We ran DFT (PBEsol) on an Au_Ni center (site 2 of 4) in MnFe6Ni7 [#123] (doped with 14.3% gold) (remark: doubtful) and found that its total spin moment per cell is 22 Bohr magnetons.